Compound; Space group; Method; Result
BaLuFe4O7; P21, No. 4; r2SCAN; mean-field critical temperature 367 K
Rb2Cr3As3; Amm2, No. 38; r2SCAN; "mean-field critical temperature 1560 K; Curie–Weiss temperature -310 K; magnon stiffness 165 meV Å²; magnetic exchange stiffness (A_ex) 0.87 pJ/m"